DFT results

formula & system & theory & remark & isotropic 57Fe hyperfine parameter at the most spin-polarized atom in charge state 0 [MHz] \\
\hline
Fe_i close to the Si(001)–Si$_4$O$_5$N$_2$ boundary & 0.2 Å into the Si from interface 2, bonded to 1 N + 4 Si at charge +2, bonded to 1 N + 5 Si at charge -1 & DFT-HSE06 & one site in one model; this method missed its lab check & -14.7 \\